Task: estimate the HSE06 result for BaTi2O5 (Pnma).
Answer: calculated minimum vertical band gap 4.697 eV

Q: What does MS-PBEl give for In₃GaTeS₃ (No. 6) (+0.5% isotropic strain within the (001) plane)?
A: The calculated minimum vertical band gap is 1.520 eV.